First-principles data

[PBEsol] InGa₂Al₂P₅ [Imm2]: electron effective mass = 0.34 electron masses
[AM05] Au₂AsPSe₈ [C2] (remark: doubtful: the gap is so narrow that the bands may be inverted): electron effective mass = 0.60 electron masses
[r2SCAN+D4] Na₂TlBiI₆ [R3] (remark: doubtful): electron effective mass = 0.78 electron masses
[PBEsol] LiAg2Ga3O6 [C2/m]: electron effective mass = 0.41 electron masses
[PBEsol] TiSiC₂ [P6₃mc]: electron effective mass = 0.35 electron masses
[BLYP] CsRbAsBr₅ [Imm2] (remark: doubtful): electron effective mass = 1.03 electron masses
[SOGGA] AgGaGeS₄ [I-4]: electron effective mass = 0.27 electron masses
[BEEF-vdW] RbKBi₂F₈ [C2/m] (remark: doubtful): electron effective mass = 1.36 electron masses